Computed values

Task: estimate the HSE06 result for the Mg_Al–N_O pair in α-aluminum oxide (R-3c) (charge +1, spin 1/2, about C1 symmetry, nucleus: Al with 5 O at 1.85 to 1.97 Å and 1 N at 1.93 Å, 1.93 Å from the atom with the most spin).
Answer: e²qQ/h of ²⁷Al -5.22 MHz, quadrupole asymmetry parameter 0.78, site spin magnetisation (Voronoi-cell integration) -0.003 electrons, spin-up minus spin-down s occupation in the atom's PAW sphere -0.003 electrons and p-orbital spin population in the atom's PAW sphere -0.004 electrons

Q: What does PBEsol on HSE06 geometries give for the Si_Al–N_i pair in wurtzite aluminum nitride (charge +1, spin 1/2, about Cs symmetry, nucleus: Al with 4 N at 1.86 to 1.88 Å, 2.9 Å from the atom with the most spin)?
A: The e²qQ/h of ²⁷Al is 6.49 MHz and the site spin magnetisation (Voronoi-cell integration) is 0.001 electrons.